## tetragonal Ca<sub>2</sub>MnIr<sub>4</sub>Ge<sub>3</sub> in P-4m2
r²SCAN results
bulk resistivity times mean free path along the axis where the product is largest: 29.4 ×10⁻¹⁶ Ω m²